When SrPdAlSi2 [I-4m2] is calculated with DFT-r2SCAN, the reflectance (450 nm) is 48 %, the reflectance (550 nm) is 42 %, the reflectance (633 nm) is 42 % and the reflectance (650 nm) is 43 %. When AmTc2O8 [P-3m1] is calculated with r2SCAN+rVV10, the reflectance (450 nm) is 16 %, the reflectance (550 nm) is 18 %, the reflectance (633 nm) is 13 % and the reflectance (650 nm) is 11 %. When Nb2Pd6Pt [C2/m] is calculated with DFT-r2SCAN, the reflectance (450 nm) is 57 %, the reflectance (550 nm) is 58 %, the reflectance (633 nm) is 57 % and the reflectance (650 nm) is 58 %. We ran DFT-r2SCAN on YMg2Pt9 [R-3m] and found that its reflectance (450 nm) is 59 %, its reflectance (550 nm) is 65 %, its reflectance (633 nm) is 66 % and its reflectance (650 nm) is 66 %. When NbAs [P63/mmc] is calculated with DFT-r2SCAN, the reflectance (450 nm) is 50 %, the reflectance (550 nm) is 52 %, the reflectance (633 nm) is 54 % and the reflectance (650 nm) is 56 %. When Y4Pd2Cu [R-3m] is calculated with DFT-r2SCAN, the reflectance (450 nm) is 35 %, the reflectance (550 nm) is 46 %, the reflectance (633 nm) is 54 % and the reflectance (650 nm) is 57 %. When V3W4Cr [P4/mmm] is calculated with DFT-r2SCAN, the reflectance (450 nm) is 55 %, the reflectance (550 nm) is 57 %, the reflectance (633 nm) is 57 % and the reflectance (650 nm) is 57 %. When Rh5Pt4 [I4/mmm] is calculated with DFT-r2SCAN, the reflectance (450 nm) is 75 %, the reflectance (550 nm) is 80 %, the reflectance (633 nm) is 80 % and the reflectance (650 nm) is 80 %. When LaRhGa2 [Cmmm] is calculated with DFT-r2SCAN, the reflectance (450 nm) is 45 %, the reflectance (550 nm) is 48 %, the reflectance (633 nm) is 57 % and the reflectance (650 nm) is 59 %. When La2ZnRhO6 [R-3] is calculated with DFT-r2SCAN, the reflectance (450 nm) is 21 %, the reflectance (550 nm) is 21 %, the reflectance (633 nm) is 20 % and the reflectance (650 nm) is 20 %. We ran DFT-r2SCAN on MgZr3Zn2 [P4/mmm] and found that its reflectance (450 nm) is 60 %, its reflectance (550 nm) is 60 %, its reflectance (633 nm) is 58 % and its reflectance (650 nm) is 57 %. When UAsS [P4/nmm] is calculated with DFT-r2SCAN, the reflectance (450 nm) is 32 %, the reflectance (550 nm) is 33 %, the reflectance (633 nm) is 48 % and the reflectance (650 nm) is 49 %.